First-principles data

r2SCAN predicts that ScAu in P21/m has a Sc 3d PDOS at E_F (states/eV/Sc atom) of 0.90 and an Au 5d PDOS at E_F (states/eV/Au atom) of 0.048. r2SCAN predicts that Zr3NiPd3As4 in Pm, no. 6 has a density of electronic states at ε_F of 0.11 per eV per atom. r2SCAN+rVV10 gives TlPuH2Br8 in P-1, no. 2 a net magnetization of 0.00 μB per atom. r2SCAN+U gives K3FeIn2O6 in C2/m an E_hull of 59 meV atom⁻¹ and a density of 4.99 g cm⁻³.